DFT results

crystal & symmetry & case & functional & ionization potential [eV] \\
\hline
LiCN4H2O & P-1 & sheet, 1 layer & r2SCAN+D3(BJ) & 5.9 \\
NiRuTi$_2$Sb$_2$ & I$\bar{4}$2d & (110) surface plane, t$_{film}$ = 4.2 Å & DFT (r2SCAN) & 4.2 \\
Pb$_3$SeTe$_2$ & Pmmn & (100) surface plane, t$_{film}$ = 4.5 Å & hybrid DFT (HSE06) & 4.9 \\
Al$_2$Mg$_2$Se$_3$Te$_2$ & P$\bar{3}$m1 & two-dimensional (2D) nanosheet, 2 layers thick & r2SCAN+D3(BJ) & 5.3 \\
CdBaOS & - & (11$\bar{2}$0) thin film, approximately 8 Å thick, indexed in the ordered unit cell, with Pb on the outermost Ba sites & DFT (PBEsol) & 5.6 \\
Cs2CaI4 & I4/mmm & (100) surface, 12.1 Å film & DFT (PBEsol) & 5.6 \\
NaLiZnTe2 & P3m1 & (11-20) surface, 11.0 Å film & r2SCAN+SOC & 5.0 \\
AuAsO$_4$ & I$\bar{4}$ & (100) surface plane, t$_{film}$ = 15.1 Å & hybrid DFT (HSE06) & 9.1 \\
Zn$_3$HgCdTe$_5$ & R3m & (11$\bar{2}$0) surface plane, t$_{film}$ = 6.6 Å & DFT (PBEsol) & 5.2 \\
AgMgRbTe$_2$ & - & (100) thin film, ~9 Å thick & GAM & 4.1 \\
InNa$_4$Br$_5$ & - & (100) thin film, around 14 Å thick, {310} surface in the parent cubic setting, substitutional K on the outermost Na sites & hybrid DFT (HSE06) & 4.0 \\
Ga$_3$InN$_3$As & Cm & (010) surface plane, t$_{film}$ = 5.2 Å & HISS & 6.0 \\